First-principles data

low-density a-InGaZnO4 model with ρ = 5.53 g·cm⁻³, O atom (of a hydroxyl; neighbours Ga at 1.88 Å (which has 4 O), Zn at 2.09 Å (4 O), Zn at 2.12 Å (5 O); H at 0.976 Å; 0.98 Å from the defect) at interstitial H (charge +1; as a hydroxyl; nearest metals Ga at 2.3 Å, Zn at 2.6 Å, Zn at 2.7 Å, Ga at 2.9 Å and In at 3.1 Å), convolved with a 1 eV broadening function, energies calibrated on the observed peak of ZnO by r2SCAN with half a core hole (remark: not checked against measurements; a learned potential made the glass) → peak cross-section of the O K-edge absorption (the only peak) 1.91 Mb